Simulation summary

Calculations on the initial uptake of tricarbonyl(trimethylenemethane)ruthenium after the inhibitor bis(dimethylamino)dimethylsilane (100 Pa; a layer with a one-molecule gap in each cell wherever it stays) on bare Ru(0001) surface relative to the AlN(0001) surface with NH₂ on three quarters of its outermost Al atoms and NH₃ on the remainder (precursor pressure at the surface 10 Pa) with transition-state theory on r2SCAN+rVV10 (no better than guessing on published processes) (remark: this method missed its lab check on sticking probabilities; first steps on ideal surfaces, not a film's selectivity; this approach missed its lab check on selectivity; uptake on AlN may be too low; uptake on Ru(0001) may be too high) yield a log10(R_Ru(0001)/R_AlN) for uptake at 150 °C of 19.8, a log10(R_Ru(0001)/R_AlN) for uptake at 250 °C of 16.8 and a log10(R_Ru(0001)/R_AlN) for uptake at 350 °C of 14.6.